Calculated properties

| compound | theory | shortest interfacial C–Al bond, adsorbate C to surface Al [Å] | shortest interfacial O–Al bond, adsorbate O to surface Al [Å] | d(C–H) in the adsorbate [Å] | d(C–O) in the adsorbate [Å] | d(O–H) in the adsorbate [Å] |
|---|---|---|---|---|---|---|
| CH2OH adsorbed on the (100) facet of RuAl with Al as the terminating layer | rev-vdW-DF2 | 2.06 | 1.97 | 1.10 | 1.52 | 0.97 |